DFT results

We ran MACE-MPA-0 (machine-learned potential) on the (110) surface of Ag4CuAl3 (P2/m) (9.8 Å film) and found that its surface energy per unit area is 0.71 J/m^2.
When the (110) surface of TaNbNi (Fmmm) (4.2 Å film) is calculated with HSE12s (remark: doubtful: it includes the strain energy of another functional's geometry), the surface energy per unit area is 2.62 J/m^2.
We ran HSE12s on a Co2YZr(110) slab (No. 123) (6.8-Å-thick slab) (remark: doubtful: it includes the strain energy of another functional's geometry) and found that its surface energy per unit area is 1.59 J/m^2.
When a FeNi3(110) slab (No. 123) (7.0-Å-thick slab) is calculated with GGA-PBEsol, the surface energy per unit area is 2.68 J/m^2.